Relaxed structures from a DFT study of S on Sb's site at the Sb core of the 30° Shockley partial in AlSb (F-43m)

They can include metastable forms and reference structures, such as a clean host or a free molecule. Learned potentials proposed many of the starting structures, and made any amorphous part.

The defect in the dipole's cell (Al288SSb287, charge +1), relaxed in r2SCAN:
576
Lattice="23.3494 -21.4254 1.0394 22.1577 21.4254 -0.9375 0 0 17.4789" pbc="T T T"
Sb 13.613 10.241 -0.406
Al 16.152 11.123 -0.269
Al 31.299 11.181 -0.328
Sb 18.715 6.672 -0.218
Sb 26.312 6.679 -0.183
Al 21.246 7.558 -0.182
Al 28.827 7.574 -0.239
Sb 21.229 10.237 -0.198
Sb 28.797 10.25 -0.243
Al 23.756 11.128 -0.192
Sb 16.184 13.808 -0.239
Sb 23.772 13.807 -0.152
Al 18.722 14.693 -0.165
Al 26.295 14.705 -0.182
Al 26.384 4.004 -0.121
Sb 18.797 17.373 -0.068
Sb 26.345 17.382 -0.094
Al 16.38 0.437 0.044
Al 21.336 18.279 -0.046
Sb 13.863 -0.475 0.137
Al 14.086 -3.136 0.302
Al 29.272 -3.12 0.251
Sb 34.465 -3.914 0.414
Al 11.627 -6.651 0.514
Al 34.446 -6.62 0.52
Sb 11.578 -3.968 0.55
Sb 9.133 -7.583 0.65
Al 6.707 -3.136 0.79
Al 37.024 -3.072 0.907
Sb 6.97 -0.466 0.904
Al 4.453 0.454 1.01
Sb 44.9 -0.464 1.16
Al 42.402 0.449 1.236
Sb 4.646 3.125 1.306
Sb 37.197 -0.411 1.379
Al 7.217 3.968 1.366
Sb 7.257 6.66 1.471
Al 37.578 4.084 1.616
Sb 37.621 6.745 1.659
Al 9.797 7.541 1.691
Sb 12.404 3.036 1.832
Sb 35.073 3.255 1.812
Al 32.586 7.633 1.804
Sb 32.566 10.294 1.828
Al 12.345 11.164 1.755
Sb 14.898 6.66 1.867
Sb 30.094 6.686 1.936
Sb 17.425 10.238 1.929
Al 14.932 3.973 1.956
Al 30.159 4.009 2.004
Sb 22.521 6.672 2.01
Al 17.432 7.555 1.955
Al 25.043 7.56 2.002
Sb 25.014 10.235 1.99
Al 19.958 11.125 1.984
Al 27.533 11.127 1.951
Sb 19.982 13.807 2.023
Sb 27.532 13.8 1.993
Al 22.511 14.7 2.039
Sb 32.742 -0.456 2.117
Sb 20.065 3.112 2.059
Sb 27.652 3.109 2.067
Al 22.588 3.996 2.075
Sb 22.574 17.38 2.134
Al 25.102 18.291 2.108
Sb 17.702 -0.454 2.228
Sb 25.299 -0.458 2.212
Al 20.212 0.44 2.205
Al 27.811 0.435 2.178
Al 22.928 -17.392 2.35
Al 12.577 0.382 2.346
Sb 20.406 -18.297 2.394
Sb 22.998 -14.716 2.442
Al 25.528 -13.825 2.447
Al 22.993 -6.688 2.445
Sb 22.928 -4.013 2.368
Al 17.859 -3.124 2.387
Al 25.451 -3.13 2.375
Al 17.974 -13.802 2.506
Sb 17.979 -11.132 2.533
Sb 25.552 -11.147 2.48
Al 28.087 -10.266 2.526
Al 20.497 -10.247 2.483
Sb 20.472 -7.573 2.462
Sb 28.076 -7.586 2.497
Al 15.417 -6.697 2.538
Sb 15.359 -4.028 2.479
Sb 30.566 -4.014 2.477
Al 33.092 -3.08 2.531
Al 12.927 -10.25 2.649
Al 30.609 -6.693 2.578
Al 35.054 0.716 2.628
Sb 33.168 -11.185 2.682
Sb 12.903 -7.582 2.662
Sb 35.717 -7.561 2.736
Al 10.394 -3.099 2.832
Al 7.885 -6.723 2.863
Sb 7.91 -4.065 2.949
Al 38.264 -6.707 2.974
Sb 38.326 -4.024 3.07
Al 40.887 -3.147 3.161
Sb 3.139 -0.449 3.179
Al 8.139 0.451 3.172
Al 0.632 0.455 3.266
Sb 41.152 -0.476 3.4
Al 38.652 0.401 3.518
Sb 10.479 -0.583 3.612
Sb 8.463 3.102 3.582
Sb 38.803 3.102 3.754
Al 11.049 3.906 3.937
Sb 11.067 6.612 3.91
Al 36.364 7.629 3.857
Al 33.87 4.183 4.006
Sb 33.828 6.822 3.997
Al 13.6 7.545 4.024
Sb 13.61 10.243 3.966
Al 31.306 11.137 4.04
Al 28.828 7.566 4.127
Sb 28.794 10.237 4.125
Al 16.148 11.13 4.102
Sb 16.174 13.818 4.134
Sb 16.26 3.099 4.17
Sb 31.426 3.107 4.177
Al 18.783 4 4.228
Al 26.381 3.995 4.246
Sb 18.721 6.676 4.153
Sb 26.313 6.671 4.184
Al 21.25 7.559 4.188
Sb 21.227 10.236 4.171
Al 23.752 11.125 4.178
Sb 23.762 13.803 4.217
Al 18.713 14.697 4.209
Al 26.282 14.699 4.188
Al 31.522 0.41 4.327
Sb 23.867 3.106 4.269
Sb 18.777 17.378 4.314
Sb 26.326 17.377 4.277
Al 21.314 18.283 4.327
Sb 21.514 -0.452 4.393
Sb 29.02 -0.461 4.408
Al 16.499 0.434 4.437
Al 24.024 0.433 4.384
Sb 24.178 -18.292 4.528
Al 26.72 -17.393 4.534
Al 21.654 -3.125 4.542
Sb 14.017 -0.477 4.503
Al 19.147 -17.397 4.591
Sb 26.791 -14.715 4.63
Al 21.736 -13.822 4.632
Sb 24.262 -7.579 4.64
Al 19.206 -6.689 4.646
Sb 19.143 -4.016 4.57
Sb 26.732 -4.023 4.584
Al 29.259 -3.125 4.627
Sb 19.217 -14.718 4.677
Al 29.337 -13.844 4.69
Sb 29.366 -11.155 4.719
Sb 21.754 -11.144 4.666
Al 16.718 -10.251 4.727
Al 24.28 -10.256 4.661
Sb 16.694 -7.583 4.71
Al 26.792 -6.7 4.667
Al 14.112 -3.148 4.678
Sb 14.204 -11.138 4.812
Al 31.904 -10.258 4.843
Sb 31.918 -7.561 4.786
Sb 34.484 -3.91 4.778
Al 11.671 -6.778 4.905
Al 34.452 -6.618 4.886
Sb 11.65 -4.134 4.926
Sb 9.143 -7.628 5.018
Al 6.681 -3.129 5.146
Al 35.112 0.716 5.243
Al 37.065 -3.103 5.258
Sb 6.795 -0.444 5.3
Al 4.327 0.473 5.418
Sb 44.847 -0.457 5.539
Al 42.341 0.449 5.633
Sb 37.43 -0.476 5.727
Sb 4.616 3.139 5.687
Al 7.18 4.017 5.75
Sb 7.241 6.695 5.858
Al 37.603 4.089 5.952
Sb 37.626 6.751 6.026
Sb 35.114 3.234 6.138
Al 9.794 7.545 6.058
Al 12.343 11.169 6.125
Sb 12.391 3.022 6.183
Sb 14.893 6.65 6.232
Al 32.579 7.626 6.212
Sb 32.568 10.281 6.217
Al 14.931 3.96 6.315
Al 30.147 4.006 6.343
Sb 30.085 6.681 6.308
Al 17.429 7.549 6.322
Sb 17.421 10.232 6.296
Al 27.529 11.112 6.319
Sb 20.081 3.114 6.429
Sb 27.641 3.106 6.438
Al 22.6 3.998 6.446
Sb 22.525 6.673 6.379
Al 25.046 7.555 6.369
Sb 25.01 10.229 6.359
Al 19.955 11.118 6.353
Sb 19.976 13.798 6.39
Sb 27.518 13.782 6.357
Al 22.502 14.693 6.407
Sb 32.957 -0.395 6.474
Sb 22.556 17.372 6.499
Al 25.076 18.284 6.472
Sb 17.799 -0.461 6.608
Sb 25.262 -0.463 6.602
Al 20.285 0.444 6.582
Al 27.765 0.431 6.577
Al 22.914 -17.389 6.72
Sb 22.923 -4.015 6.743
Al 25.445 -3.134 6.75
Al 12.658 0.375 6.656
Sb 20.389 -18.296 6.767
Sb 22.993 -14.712 6.811
Al 25.524 -13.818 6.816
Sb 25.552 -11.14 6.849
Sb 20.468 -7.573 6.837
Al 22.99 -6.69 6.819
Sb 15.397 -4.049 6.84
Sb 30.59 -3.991 6.842
Al 17.892 -3.133 6.759
Al 17.979 -13.8 6.874
Sb 17.979 -11.131 6.907
Al 28.089 -10.26 6.895
Al 20.496 -10.247 6.855
Sb 28.085 -7.576 6.865
Al 15.438 -6.718 6.91
Al 30.621 -6.676 6.946
Al 33.123 -3.046 6.888
Al 12.949 -10.322 7.03
Sb 12.953 -7.677 7.041
Sb 33.167 -11.182 7.053
Sb 35.712 -7.557 7.109
Al 7.872 -6.758 7.214
Al 10.399 -3.308 7.151
Sb 7.871 -4.1 7.298
Al 38.258 -6.702 7.356
Sb 38.308 -4.017 7.468
Al 40.866 -3.134 7.545
Al 7.98 0.473 7.531
Sb 3.057 -0.457 7.568
Al 0.582 0.464 7.64
Sb 10.365 -0.677 7.668
Sb 41.068 -0.455 7.819
Sb 8.461 3.1 7.941
Al 38.557 0.476 7.972
Sb 38.783 3.154 8.139
Al 36.368 7.606 8.242
Al 11.061 3.904 8.298
Sb 11.065 6.609 8.274
Sb 13.609 10.242 8.333
Al 33.868 4.056 8.354
Sb 33.853 6.726 8.362
Al 13.6 7.544 8.388
Al 31.296 11.144 8.409
Sb 16.269 3.105 8.531
Sb 31.39 3.132 8.538
Sb 18.724 6.68 8.52
Al 28.824 7.556 8.502
Sb 21.226 10.237 8.542
Sb 28.791 10.228 8.495
Al 16.149 11.124 8.471
Al 23.751 11.122 8.548
Sb 16.18 13.808 8.501
Al 31.602 0.468 8.618
Sb 23.869 3.106 8.646
Al 18.791 4.004 8.593
Al 26.383 3.997 8.621
Sb 26.308 6.67 8.558
Al 21.252 7.56 8.558
Sb 23.756 13.8 8.586
Al 18.717 14.693 8.577
Al 26.275 14.691 8.552
Sb 26.305 17.367 8.636
Sb 29.091 -0.452 8.745
Sb 18.786 17.373 8.675
Al 21.321 18.281 8.7
Sb 14.09 -0.487 8.801
Sb 21.504 -0.454 8.804
Al 16.55 0.445 8.771
Al 24.011 0.433 8.781
Sb 24.162 -18.286 8.899
Al 26.699 -17.377 8.908
Al 21.655 -3.127 8.922
Al 19.145 -17.391 8.971
Sb 26.782 -14.703 9.004
Al 21.736 -13.82 9.006
Sb 21.756 -11.141 9.038
Al 24.283 -10.255 9.033
Sb 24.266 -7.576 9.01
Al 19.205 -6.692 9.028
Al 26.798 -6.697 9.037
Sb 19.145 -4.018 8.957
Sb 26.74 -4.018 8.953
Al 14.14 -3.161 9.02
Al 29.27 -3.121 8.991
Sb 19.215 -14.712 9.051
Al 29.326 -13.828 9.075
Sb 29.361 -11.144 9.096
Al 16.714 -10.26 9.106
Sb 16.692 -7.589 9.097
Sb 14.201 -11.156 9.219
Al 31.903 -10.258 9.214
Sb 31.914 -7.562 9.158
Al 11.69 -6.86 9.243
Sb 11.71 -4.233 9.24
Sb 34.466 -3.912 9.154
Al 34.446 -6.618 9.261
Sb 9.139 -7.628 9.376
Al 6.655 -3.148 9.498
Al 37.026 -3.07 9.648
Sb 6.699 -0.458 9.668
Al 4.252 0.485 9.784
Sb 44.877 -0.464 9.929
Al 42.385 0.449 9.99
Sb 4.607 3.143 10.05
Sb 37.206 -0.41 10.119
Al 7.181 4.002 10.117
Sb 7.24 6.683 10.229
Al 37.581 4.082 10.364
Sb 37.622 6.744 10.417
Al 9.794 7.535 10.428
Sb 12.434 3.061 10.546
Al 32.586 7.627 10.549
Al 12.344 11.163 10.495
Sb 10.415 -0.671 10.647
Sb 35.074 3.255 10.555
Sb 14.906 6.675 10.598
Sb 32.568 10.287 10.574
Al 14.958 3.994 10.677
Al 30.159 4.006 10.747
Sb 30.093 6.683 10.68
Al 17.44 7.562 10.691
Al 25.042 7.557 10.743
Sb 17.427 10.243 10.669
Sb 25.012 10.232 10.73
Al 19.96 11.126 10.725
Al 27.531 11.118 10.687
Sb 27.526 13.789 10.719
Sb 20.067 3.112 10.802
Sb 27.651 3.108 10.811
Al 22.59 3.996 10.818
Sb 22.521 6.671 10.751
Sb 19.98 13.807 10.765
Al 22.509 14.698 10.781
Al 25.091 18.286 10.846
Sb 32.745 -0.455 10.857
Al 12.802 0.423 10.93
Al 27.811 0.434 10.924
Sb 22.566 17.377 10.876
Sb 17.72 -0.453 11.017
Sb 25.298 -0.459 10.967
Al 20.226 0.442 10.976
Sb 20.396 -18.296 11.138
Al 22.917 -17.386 11.098
Sb 22.93 -4.014 11.119
Al 17.878 -3.124 11.135
Al 25.453 -3.131 11.121
Sb 22.993 -14.712 11.185
Al 25.523 -13.82 11.195
Sb 25.549 -11.143 11.223
Al 20.498 -10.248 11.229
Sb 20.473 -7.574 11.213
Sb 28.076 -7.585 11.24
Al 22.995 -6.689 11.191
Sb 15.381 -4.034 11.217
Sb 30.566 -4.013 11.217
Al 17.975 -13.803 11.252
Sb 17.98 -11.133 11.284
Al 28.085 -10.265 11.274
Al 15.423 -6.705 11.285
Al 30.609 -6.692 11.319
Al 10.405 -3.257 11.341
Al 33.092 -3.08 11.271
Sb 33.167 -11.189 11.422
Al 12.936 -10.278 11.423
Al 35.059 0.715 11.367
Sb 12.921 -7.617 11.458
Sb 35.716 -7.562 11.477
Al 7.88 -6.748 11.574
Sb 7.894 -4.088 11.633
Al 38.263 -6.708 11.716
Al 8.18 0.433 11.732
Sb 38.325 -4.025 11.812
Al 40.886 -3.149 11.908
Sb 3.096 -0.458 11.986
Al 0.601 0.457 12.048
Sb 41.151 -0.479 12.158
Al 38.652 0.396 12.267
Sb 8.5 3.066 12.281
Sb 38.804 3.096 12.5
Sb 11.072 6.603 12.644
Al 36.363 7.637 12.616
Al 11.07 3.896 12.664
Al 33.872 4.186 12.749
Sb 33.829 6.826 12.743
Sb 13.61 10.239 12.705
Al 13.604 7.54 12.76
Al 16.148 11.128 12.843
Al 31.31 11.157 12.779
Sb 16.244 3.105 12.905
Sb 31.428 3.109 12.919
Sb 18.717 6.672 12.892
Sb 26.316 6.676 12.926
Al 21.247 7.558 12.93
Al 28.831 7.576 12.869
Sb 21.23 10.236 12.912
Sb 28.799 10.25 12.864
Al 23.756 11.127 12.919
Sb 16.175 13.816 12.876
Al 26.295 14.701 12.921
Sb 23.867 3.109 13.013
Al 18.777 3.996 12.968
Al 26.381 4 12.988
Sb 23.772 13.806 12.955
Al 18.715 14.695 12.953
Sb 26.348 17.379 13
Sb 29.025 -0.461 13.15
Al 24.017 0.436 13.139
Al 31.526 0.412 13.068
Sb 18.783 17.376 13.058
Al 21.322 18.28 13.076
Sb 13.871 -0.474 13.241
Sb 21.505 -0.451 13.166
Al 16.393 0.441 13.17
Sb 24.172 -18.289 13.275
Al 19.145 -17.399 13.339
Al 26.714 -17.388 13.288
Sb 19.137 -4.011 13.329
Sb 26.734 -4.023 13.327
Al 21.65 -3.123 13.292
Sb 19.218 -14.72 13.421
Sb 26.787 -14.712 13.38
Al 21.736 -13.822 13.379
Sb 21.756 -11.145 13.41
Al 24.281 -10.257 13.406
Sb 24.265 -7.58 13.383
Al 19.203 -6.685 13.396
Al 26.794 -6.699 13.411
Al 14.102 -3.137 13.384
Al 29.261 -3.125 13.369
Al 29.335 -13.846 13.454
Sb 29.366 -11.157 13.47
Al 16.716 -10.242 13.477
Sb 16.688 -7.573 13.467
Sb 31.918 -7.564 13.526
Sb 34.483 -3.913 13.518
Sb 14.202 -11.127 13.594
Al 31.904 -10.262 13.584
Al 11.631 -6.668 13.624
Al 34.452 -6.621 13.627
Sb 11.592 -3.977 13.615
Sb 9.137 -7.6 13.748
Al 6.711 -3.142 13.853
Al 37.063 -3.107 13.999
Sb 6.994 -0.47 13.983
Al 35.111 0.715 13.983
Al 4.472 0.452 14.128
Sb 44.847 -0.463 14.318
Al 42.341 0.447 14.393
Sb 4.655 3.124 14.415
Sb 37.424 -0.481 14.471
Al 7.232 3.955 14.49
Sb 7.261 6.649 14.598
Al 37.603 4.085 14.695
Sb 37.63 6.746 14.772
Al 9.801 7.536 14.796
Sb 12.354 2.983 14.939
Sb 35.115 3.232 14.879
Al 12.344 11.164 14.865
Sb 14.878 6.629 14.972
Sb 30.09 6.694 15.049
Al 32.581 7.647 14.953
Sb 17.419 10.223 15.036
Sb 32.565 10.307 14.96
Al 14.907 3.933 15.058
Al 30.15 4.017 15.083
Sb 22.527 6.676 15.12
Al 17.418 7.536 15.061
Al 25.049 7.567 15.11
Sb 25.025 10.246 15.099
Al 19.954 11.115 15.093
Al 27.545 11.144 15.059
Sb 19.985 13.797 15.13
Sb 27.551 13.824 15.096
Al 22.516 14.695 15.148
Sb 32.958 -0.396 15.214
Sb 20.068 3.114 15.171
Sb 27.645 3.112 15.178
Al 22.592 3.999 15.187
Sb 22.589 17.375 15.238
Al 25.12 18.284 15.21
Sb 25.27 -0.461 15.343
Al 20.206 0.442 15.327
Al 27.771 0.437 15.318
Sb 17.688 -0.448 15.36
Al 12.505 0.323 15.423
Sb 20.392 -18.298 15.512
Al 22.917 -17.392 15.469
Sb 22.924 -4.016 15.487
Al 17.853 -3.12 15.5
Al 25.446 -3.132 15.491
Sb 22.994 -14.715 15.556
Al 17.98 -13.799 15.616
Al 25.524 -13.821 15.565
Sb 17.981 -11.129 15.649
Sb 25.554 -11.143 15.593
Al 28.09 -10.259 15.64
Al 20.498 -10.246 15.597
Sb 20.471 -7.573 15.58
Sb 28.087 -7.577 15.607
Al 22.992 -6.69 15.56
Sb 15.347 -4.013 15.586
Sb 30.592 -3.993 15.582
Al 33.123 -3.047 15.628
Al 15.411 -6.684 15.651
Al 30.622 -6.677 15.686
Sb 33.169 -11.19 15.791
Al 12.921 -10.228 15.777
Sb 12.891 -7.551 15.796
Sb 35.712 -7.561 15.849
Al 10.394 -3.023 15.839
S 10.402 -0.683 15.755
Al 7.909 -6.693 15.954
Sb 7.922 -4.013 16.032
Al 38.258 -6.705 16.097
Sb 38.309 -4.02 16.208
Al 8.332 0.344 16.203
Al 40.867 -3.138 16.286
Sb 3.179 -0.46 16.293
Al 0.67 0.454 16.375
Sb 41.058 -0.459 16.565
Al 38.55 0.473 16.715
Sb 8.542 3.016 16.672
Sb 38.785 3.148 16.879
Sb 11.073 6.62 17.017
Al 36.362 7.625 16.969
Al 11.081 3.921 17.067
Al 33.868 4.062 17.091
Sb 33.853 6.733 17.097
Al 13.606 7.543 17.134
Sb 16.239 3.103 17.279
Sb 31.391 3.135 17.276
Al 18.772 3.995 17.335
Al 31.605 0.471 17.356
Sb 23.869 3.11 17.382
Sb 21.489 -0.453 17.519
Sb 29.097 -0.451 17.482
Al 24 0.436 17.509
Sb 24.191 -18.292 17.635
Al 26.732 -17.399 17.644
Al 19.146 -17.392 17.711
Sb 26.796 -14.72 17.741
Al 21.737 -13.821 17.746
Sb 24.269 -7.577 17.749
Sb 19.127 -4.013 17.687
Sb 26.743 -4.016 17.691
Al 21.641 -3.125 17.655
Sb 19.217 -14.715 17.79
Al 29.34 -13.845 17.806
Sb 29.366 -11.157 17.831
Sb 21.759 -11.143 17.777
Al 24.284 -10.254 17.773
Al 16.709 -10.247 17.839
Sb 16.68 -7.576 17.825
Al 19.196 -6.687 17.759
Al 26.799 -6.694 17.776
Sb 14.192 -11.131 17.934
Sb 31.915 -7.565 17.897
Al 31.904 -10.262 17.951
